DFT results

formula & space group & system & experimental value & theory & remark & result \\
\hline
Sc2InN3 & Immm & - & - & B3PW91 & - & calculated lowest direct band-gap energy E_dir 3.214 eV \\
Cd4Hg2Se2TeS3 & C2 & under an applied pressure of 2 GPa & - & DSH+SOC & - & calculated lowest direct band-gap energy E_dir 1.284 eV \\
silicon ditelluride & Ibam & - & - & DD-PBE0 & - & calculated lowest direct band-gap energy E_dir 1.368 eV \\
Zn2SnSiAs4 & I-42m & +1.6% equibiaxial strain in (001), other strain components zero & - & HSE & - & calculated lowest direct band-gap energy E_dir 0.573 eV; E_strain 5.659 meV atom⁻¹; average in-plane stress (σxx + σyy)/2 (tensile > 0) 2.331 GPa \\
PbBi2HfO6 & R3 & - & - & B3PW91 & - & calculated lowest direct band-gap energy E_dir 3.958 eV \\
GeBi2Se4 & R-3m & at 1.5 GPa & - & DFT-LDA & doubtful: the gap is so narrow that the bands may be crossed or inverted & calculated lowest direct band-gap energy E_dir 0.029 eV \\
K2NiF4-type dicalcium silicate & - & (100) biaxial strain, ε = +3% & - & DFT-LDA & - & calculated lowest direct band-gap energy E_dir 4.849 eV \\
solid hydrogen peroxide (HO) & - & - & - & vdW-DF-cx & - & calculated lowest direct band-gap energy E_dir 4.287 eV \\
Sr2Sc2O5 & C2/m & - & - & HISS & - & calculated lowest direct band-gap energy E_dir 6.168 eV \\
β-beryllium oxide & - & - & BeO (P63mc): band gap 10.6 eV & DD-r2SCANH & - & calculated lowest direct band-gap energy E_dir 11.34 eV \\
SrCaO2 & P4/mmm & at 4 GPa & - & HSE & - & calculated lowest direct band-gap energy E_dir 4.911 eV \\
IGZO & R3m & -4.5% [11-20] uniaxial strain, lateral dimensions fixed & unstrained InGaZnO4 (R-3m): band gap 3.5 eV (single crystal) & HSE & - & calculated lowest direct band-gap energy E_dir 3.131 eV; E_strain 21.47 meV atom⁻¹; σ_uniaxial (tensile > 0) -13.59 GPa \\